Calculated properties

Compound, Space group, System, Theory, Remark, Result
Y₂Ni₂Si, "C2/m, #12", -, r²SCAN, -, lattice constant a 6.581 Å; lattice constant b 8.472 Å; lattice constant c 4.026 Å; density 6.045 g/cm³; mean distance to the nearest neighbour 2.597 Å; mean distance from Ni to its 10 nearest neighbours 2.743 Å
YbBO3, R-3c, "neutral B vacancy, 40-atom cell", HSE, 4f levels left out; 4f moments left out, computed widest gap near the Fermi level 3.823 eV; computed gap between filled and empty levels 2.050 eV; net spin moment of the cell 3 μB; largest spin moment on one atom 0.758 μB